r2SCAN predicts that NbTa4Ti (P-3m1, #164) has an imaginary part of the interband dielectric function at 0.5 eV of 129, an imaginary part of the interband dielectric function at 0.75 eV of 47, an imaginary part of the interband dielectric function at 1 eV of 25, an imaginary part of the interband dielectric function at 1.25 eV of 15, an imaginary part of the interband dielectric function at 1.5 eV of 11 and an imaginary part of the interband dielectric function at 2 eV of 7.6.

r2SCAN+rVV10 gives Zr2Te3 (P21/m, #11) an imaginary part of the interband dielectric function at 0.5 eV of 51, an imaginary part of the interband dielectric function at 0.75 eV of 38, an imaginary part of the interband dielectric function at 1 eV of 20, an imaginary part of the interband dielectric function at 1.25 eV of 9.7, an imaginary part of the interband dielectric function at 1.5 eV of 8.1 and an imaginary part of the interband dielectric function at 2 eV of 8.7.

r2SCAN predicts that Al8Pd4La (I4/mmm, #139) has an imaginary part of the interband dielectric function at 0.5 eV of 57, an imaginary part of the interband dielectric function at 0.75 eV of 33, an imaginary part of the interband dielectric function at 1 eV of 31, an imaginary part of the interband dielectric function at 1.25 eV of 29, an imaginary part of the interband dielectric function at 1.5 eV of 26 and an imaginary part of the interband dielectric function at 2 eV of 20.

r2SCAN predicts that Fe5Sc2C4 (Fmmm, #69) has an imaginary part of the interband dielectric function at 3 eV of 15 and an imaginary part of the interband dielectric function at 5 eV of 9.8.

r2SCAN gives Y3Au4Ga7 (C2/m) an imaginary part of the interband dielectric function at 3 eV of 12 and an imaginary part of the interband dielectric function at 5 eV of 7.7.

r2SCAN predicts that Al6WNb (P4/mmm, #123) has an imaginary part of the interband dielectric function at 0.5 eV of 39, an imaginary part of the interband dielectric function at 0.75 eV of 15, an imaginary part of the interband dielectric function at 1 eV of 8.9, an imaginary part of the interband dielectric function at 1.25 eV of 8.4, an imaginary part of the interband dielectric function at 1.5 eV of 7.9 and an imaginary part of the interband dielectric function at 2 eV of 25.

r2SCAN gives Zn8Au2Zr (Immm, #71) an imaginary part of the interband dielectric function at 0.5 eV of 51, an imaginary part of the interband dielectric function at 0.75 eV of 44, an imaginary part of the interband dielectric function at 1 eV of 47, an imaginary part of the interband dielectric function at 1.25 eV of 44, an imaginary part of the interband dielectric function at 1.5 eV of 39 and an imaginary part of the interband dielectric function at 2 eV of 28.

r2SCAN gives La3Ni2Ir7 (R-3m) an imaginary part of the interband dielectric function at 0.5 eV of 67, an imaginary part of the interband dielectric function at 0.75 eV of 58, an imaginary part of the interband dielectric function at 1 eV of 60, an imaginary part of the interband dielectric function at 1.25 eV of 53, an imaginary part of the interband dielectric function at 1.5 eV of 46 and an imaginary part of the interband dielectric function at 2 eV of 31.

r2SCAN gives AgSc2Ge2 (P4/mbm, #127) an imaginary part of the interband dielectric function at 3 eV of 11 and an imaginary part of the interband dielectric function at 5 eV of 9.4.

r2SCAN predicts that Pt9ZrSb2 (P4/mmm, #123) has an imaginary part of the interband dielectric function at 0.5 eV of 40, an imaginary part of the interband dielectric function at 0.75 eV of 25, an imaginary part of the interband dielectric function at 1 eV of 34, an imaginary part of the interband dielectric function at 1.25 eV of 39, an imaginary part of the interband dielectric function at 1.5 eV of 33 and an imaginary part of the interband dielectric function at 2 eV of 31.

r2SCAN gives La2PtGa3 (Pmm2) an imaginary part of the interband dielectric function at 3 eV of 9.7 and an imaginary part of the interband dielectric function at 5 eV of 8.8.

r2SCAN predicts that RuMgY (P-62m, #189) has an imaginary part of the interband dielectric function at 3 eV of 13 and an imaginary part of the interband dielectric function at 5 eV of 4.7.

r2SCAN gives AuCu4Pt3 (I4/mmm, #139) an imaginary part of the interband dielectric function at 3 eV of 12 and an imaginary part of the interband dielectric function at 5 eV of 5.3.

r2SCAN predicts that Sn4Ag3CuSr2 (P-4m2, #115) has an imaginary part of the interband dielectric function at 3 eV of 12 and an imaginary part of the interband dielectric function at 5 eV of 4.7.

r2SCAN gives Al4GaZn7 (P-3m1, #164) an imaginary part of the interband dielectric function at 3 eV of 10 and an imaginary part of the interband dielectric function at 5 eV of 1.5.

r2SCAN predicts that PtCa2Si3 (Fmmm, #69) has an imaginary part of the interband dielectric function at 3 eV of 11 and an imaginary part of the interband dielectric function at 5 eV of 5.9.

r2SCAN predicts that Sn4Pt2Ni (R-3m, #166) has an imaginary part of the interband dielectric function at 0.5 eV of 25, an imaginary part of the interband dielectric function at 0.75 eV of 39, an imaginary part of the interband dielectric function at 1 eV of 34, an imaginary part of the interband dielectric function at 1.25 eV of 21, an imaginary part of the interband dielectric function at 1.5 eV of 20 and an imaginary part of the interband dielectric function at 2 eV of 19.

r2SCAN predicts that MoW6Ta5 (Immm, #71) has an imaginary part of the interband dielectric function at 3 eV of 19 and an imaginary part of the interband dielectric function at 5 eV of 21.

r2SCAN predicts that Sr4InBi (Pmmn) has an imaginary part of the interband dielectric function at 3 eV of 11 and an imaginary part of the interband dielectric function at 5 eV of 4.7.

r2SCAN predicts that BiIn2Pt3 (Cmcm, #63) has an imaginary part of the interband dielectric function at 0.5 eV of 136, an imaginary part of the interband dielectric function at 0.75 eV of 63, an imaginary part of the interband dielectric function at 1 eV of 40, an imaginary part of the interband dielectric function at 1.25 eV of 26, an imaginary part of the interband dielectric function at 1.5 eV of 18 and an imaginary part of the interband dielectric function at 2 eV of 14.

r2SCAN gives Ni3YB (Imma, #74) an imaginary part of the interband dielectric function at 3 eV of 10 and an imaginary part of the interband dielectric function at 5 eV of 6.5.

r2SCAN predicts that Co3B (Cmcm) has an imaginary part of the interband dielectric function at 0.5 eV of 59, an imaginary part of the interband dielectric function at 0.75 eV of 51, an imaginary part of the interband dielectric function at 1 eV of 42, an imaginary part of the interband dielectric function at 1.25 eV of 29, an imaginary part of the interband dielectric function at 1.5 eV of 23 and an imaginary part of the interband dielectric function at 2 eV of 20.

r2SCAN gives ErPd2Si (Pnma) an imaginary part of the interband dielectric function at 0.5 eV of 47, an imaginary part of the interband dielectric function at 0.75 eV of 35, an imaginary part of the interband dielectric function at 1 eV of 27, an imaginary part of the interband dielectric function at 1.25 eV of 27, an imaginary part of the interband dielectric function at 1.5 eV of 27 and an imaginary part of the interband dielectric function at 2 eV of 23.

r2SCAN predicts that Y2Pd4SnGe3 (P-4m2) has an imaginary part of the interband dielectric function at 3 eV of 8.9 and an imaginary part of the interband dielectric function at 5 eV of 7.3.

r2SCAN gives CaPtGe3 (I4mm) an imaginary part of the interband dielectric function at 0.5 eV of 50, an imaginary part of the interband dielectric function at 0.75 eV of 41, an imaginary part of the interband dielectric function at 1 eV of 36, an imaginary part of the interband dielectric function at 1.25 eV of 31, an imaginary part of the interband dielectric function at 1.5 eV of 20 and an imaginary part of the interband dielectric function at 2 eV of 15.

r2SCAN predicts that Al2AuFe (P4/mmm, #123) has an imaginary part of the interband dielectric function at 0.5 eV of 49, an imaginary part of the interband dielectric function at 0.75 eV of 31, an imaginary part of the interband dielectric function at 1 eV of 28, an imaginary part of the interband dielectric function at 1.25 eV of 37, an imaginary part of the interband dielectric function at 1.5 eV of 45 and an imaginary part of the interband dielectric function at 2 eV of 21.

r2SCAN gives AlAu6Sr2 (Fm-3m, #225) an imaginary part of the interband dielectric function at 3 eV of 4.6 and an imaginary part of the interband dielectric function at 5 eV of 4.3.

r2SCAN+rVV10 predicts that PtBi2 (P31m) has an imaginary part of the interband dielectric function at 3 eV of 16 and an imaginary part of the interband dielectric function at 5 eV of 6.5.

r2SCAN gives Ir3Nb2Mg2 (R-3m, #166) an imaginary part of the interband dielectric function at 0.5 eV of 45, an imaginary part of the interband dielectric function at 0.75 eV of 26, an imaginary part of the interband dielectric function at 1 eV of 18, an imaginary part of the interband dielectric function at 1.25 eV of 13, an imaginary part of the interband dielectric function at 1.5 eV of 18 and an imaginary part of the interband dielectric function at 2 eV of 21.

r2SCAN gives In2Pd4Sr3 (C2/m, #12) an imaginary part of the interband dielectric function at 0.5 eV of 75, an imaginary part of the interband dielectric function at 0.75 eV of 47, an imaginary part of the interband dielectric function at 1 eV of 26, an imaginary part of the interband dielectric function at 1.25 eV of 14, an imaginary part of the interband dielectric function at 1.5 eV of 9.4 and an imaginary part of the interband dielectric function at 2 eV of 7.9.

r2SCAN+rVV10 predicts that HfTe5 (Cmcm, #63) has an imaginary part of the interband dielectric function at 3 eV of 7.6 and an imaginary part of the interband dielectric function at 5 eV of 9.3.

r2SCAN predicts that FeMn2Nb3 (P4/mmm, #123) has an imaginary part of the interband dielectric function at 3 eV of 26 and an imaginary part of the interband dielectric function at 5 eV of 16.